{"formula": "O vacancy near the interface of amorphous Al2O3 on single-layer MoS2", "case": "1.5 Å into the amorphous Al2O3 from interface 1, at a site bonded to 3 Al", "xc": "HISS", "remark": "one site in one model; one charge is only metastable; includes a wider rearrangement of the stack; not converged with the cell's size; a charge may be bound only by the small cell; a lower structure may be missing; the same calculation in HSE06 missed its lab check", "ε(+2/+1) − E_VBM (monolayer MoS2) [eV]": 3.76}
{"formula": "O vacancy near the interface of amorphous HfO2 on single-layer MoS2", "case": "5.0 Å into the amorphous HfO2 from interface 2, at a site bonded to 3 Hf", "xc": "HISS", "remark": "one site in one model; one charge is only metastable; the same calculation in HSE06 missed its lab check", "ε(+1/0) − E_VBM (monolayer MoS2) [eV]": 2.97}